Computed values

amorphous InGaZnO4, O atom (bonded to 2 In, 1 Ga and 1 Zn; 2.78 Å from the defect) at interstitial H (charge -1; as a hydroxyl; nearest metals Ga at 2.4 Å, Zn at 2.7 Å, In at 2.7 Å, Ga at 2.9 Å and Ga at 3.0 Å) by r2SCAN (remark: such values missed their lab check; a learned potential made the glass; metals trap two of the electrons, and in HSE06 such forms are almost never as stable as charge +1; includes a lasting rearrangement of the glass) -> ¹⁷O quadrupolar coupling constant C_Q -1.77 MHz, asymmetry parameter of the nuclear quadrupole interaction 0.51